Simulation summary

Q: What does HSE give for AuAg3Ca2 (R-3m, rhombohedral) (fixed Ca2Pd3Au cell)?
A: The calculated band gap is 0.0 eV.

Task: estimate the PBEsol+DMFT result for Al2Cu2MoV (P4mm, tetragonal).
Answer: calculated band gap 0.0 eV

Task: estimate the HSE result for AuV8 (I4/mmm, tetragonal) (under biaxial strain of -2% in the (001) plane).
Answer: calculated band gap 0.0 eV

Q: What does HSE give for L12 Ni3Cr?
A: The calculated band gap is 0.0 eV.

Q: What does PBEsol+DMFT give for Au5Ti (Cmmm, orthorhombic) (at 20 gigapascals)?
A: The calculated band gap is 0.0 eV.

Q: What does HSE03 give for PbPtMg2Sr (Fmm2, orthorhombic)?
A: The calculated band gap is 0.0 eV.

Q: What does r²SCAN0 give for Si7C (I-42m)?
A: The calculated band gap is 1.7 eV.

Q: What does RS-DDH give for Mg2Si2PSb3 (C2, monoclinic)?
A: The calculated band gap is 1.3 eV.